Calculated properties

Calculations on tetragonal ScAlGe in P4/nmm with PBEsol yield an incompressibility of 91 GPa.